formula & space group & system & functional & remark & result \\
\hline
Ca3Sn2GeTe6 & P1 & - & DFT (r2SCAN) & - & volume 32 Å³/atom \\
NiCdC$_2$O$_6$ & R$\bar{3}$, #148 & biaxially strained by -2% in the (0001) plane & sX-LDA & - & calculated band gap 5.4 eV \\
AuKC$_2$ & P4/mmm, #123 & - & GW (G₀W₀@HSE06) & - & calculated smallest direct gap 4.088 eV \\
RuV$_2$Ti & F$\bar{4}$3m, #216 & at 9 gigapascals & HISS & - & calculated band gap 0.0 eV \\
TiSc$_2$S$_4$ & Cmmm, #65 & cell parameters taken from Sc$_2$HfS$_4$ & DFT (r2SCAN) & - & net moment 0.2 μB/atom \\
GaNa$_2$I$_3$ & Immm, #71 & - & PET-MAD-S 1.6 (machine-learned potential) & without LO-TO splitting & top optical phonon 140 cm-1 \\
Ti6RhTe2 & P-62m & - & DFT (PBEsol) & - & calculated band gap 0.0 eV \\
SnInAu & P4$_2$/mmc, #131 & - & DFT (PBEsol) & without LO-TO splitting & top optical phonon 145 cm-1 \\